Calculated properties

PBE gives orthorhombic AlInScN3 in Imm2 (-1.5% axial strain in the [001] direction) an energy relative to the unstrained cell of 2.729 meV/atom and a uniaxial stress, positive in tension of -5.183 GPa.
MACE-MPA-0 (machine-learned potential) gives monoclinic Nb2ScYO8 in P2 ((001) biaxial strain, ε = -0.75%) an energy relative to the unstrained cell of 1.024 meV/atom and a mean in-plane stress, positive in tension of -1.717 GPa.
CHGNet 0.3.0 (machine-learned potential) predicts that rhombohedral silver chromium diselenide in R3m ((0001) biaxial strain, ε = +1%) has an energy relative to the unstrained cell of 0.324 meV/atom and a mean in-plane stress, positive in tension of 0.244 GPa.
MACE-MPA-0 (machine-learned potential) predicts that orthorhombic CoFe3 in Cmmm (+1.6% axial strain in the [100] direction) has an energy relative to the unstrained cell of 1.502 meV/atom and a uniaxial stress, positive in tension of 2.523 GPa.
PET-MAD-S 1.6 (machine-learned potential) gives Dion–Jacobson layered perovskite Nb2LaCsO7 (under uniaxial strain of +2% in the [100] direction, other dimensions fixed) an energy relative to the unstrained cell of 4.157 meV/atom and a uniaxial stress, positive in tension of 4.221 GPa.
SevenNet-0 (machine-learned potential) predicts that rhombohedral SnZn2GeO6 in R3 (ε_biax = +3% in the (0001) plane, all other strains zero) has an energy relative to the unstrained cell of 26.19 meV/atom and a mean in-plane stress, positive in tension of 12.06 GPa.
rigid-ion Morse (force field) gives Zr3TiO8 in C222 (-0.75% biaxial strain in the (100) plane) an energy relative to the unstrained cell of 1.098 meV/atom and a mean in-plane stress, positive in tension of -1.737 GPa.
PET-MAD-S 1.6 (machine-learned potential) gives InVC2 in P3m1 (+2% uniaxial strain along [0001]) an energy relative to the unstrained cell of 2.784 meV/atom and a uniaxial stress, positive in tension of 3.301 GPa.
MACE-MPA-0 (machine-learned potential) gives δ-molybdenum mononitride in P6_3mc ((0001) biaxial strain, ε = +1%) an energy relative to the unstrained cell of 3.073 meV/atom and a mean in-plane stress, positive in tension of 4.851 GPa.
PBE predicts that Sr2ZrTiO6 in I4/m (+0.75% biaxial strain in the (001) plane) has an energy relative to the unstrained cell of 1.087 meV/atom and a mean in-plane stress, positive in tension of 2.033 GPa.
vdW-DF-cx predicts that orthorhombic nickel digermanide in Cmce ((001) biaxial strain, ε = -2%) (remark: doubtful) has an energy relative to the unstrained cell of 9.793 meV/atom.
MACE-MPA-0 (machine-learned potential) gives monoclinic ordered SnSe0.5Te0.5 in Cm (+1.5% axial strain in the [001] direction) an energy relative to the unstrained cell of -0.352 meV/atom and a uniaxial stress, positive in tension of -0.030 GPa.